First-principles data

Q: What does ωB97M-V//PBE0-D3(BJ) give for the gas-phase reaction Ti(NMe2)3(OCH2CF3) → Ti(NMe2)3 + OCH2CF3 (remark: not checked against measurements; unsure, as CCSD(T) disagrees)?
A: The bond dissociation energy at 298 K (as an enthalpy) is 441.8 kJ/mol, the reaction Gibbs free energy at 298 K and 1 bar is 385 kJ/mol, the reaction Gibbs free energy at 500 K and 1 bar is 344 kJ/mol and the reaction Gibbs free energy at 700 K and 1 bar is 302 kJ/mol.

Q: What does ωB97M-V//ωB97X-D3(BJ) give for the gas-phase dissociation GaMe(NH2)⁺ → GaMe⁺ + NH2 (remark: not checked against measurements)?
A: The reaction energy for dissociation at 0 K is 3.64 eV.